Co<sub>2</sub>Sc<sub>7</sub>Se<sub>2</sub> [Imm2, no. 44] by MACE-MPA-0 (machine-learned potential) → shear modulus (VRH average) 38.90 GPa, Young's modulus E in the Hill approximation 100.6 GPa, Voigt-Reuss-Hill Poisson ratio ν<sub>VRH</sub> 0.293, v<sub>L</sub> (polycrystal) 5.418 km s⁻¹, transverse elastic wave velocity in the polycrystal 2.930 km s⁻¹, elastic Debye temperature θ<sub>D</sub> 360.6 K
CaLa<sub>4</sub>Y [P4/mmm, no. 123] by hybrid DFT (HSE06) (remark: doubtful: it includes the strain energy of another functional's geometry) → formation enthalpy 0.0 eV/atom
Nb6PdGa [Pm-3], neutral C interstitial, 32-atom cell by r2SCAN+rVV10 → average DOS within approximately ±0.4 eV of the Fermi level 0.992 states/eV per atom
Fe13Ge3 [Pm-3m], Ir substituting for Fe (site 2 of 4), 1 in 26 by DFT (PBEsol) → substitution energy E<sub>sub</sub> 0.2 eV